crystal & symmetry & method & density of electronic states g(E) within roughly 0.4 eV on either side of the Fermi level [states/eV per atom] & degree of spin polarisation around EF [%] & largest local spin magnetic moment μ_spin [μ_B] \\
\hline
Ru3Co7Cu4 & P3m1 & r²SCAN & 0.779 & -32.43 & 1.944 \\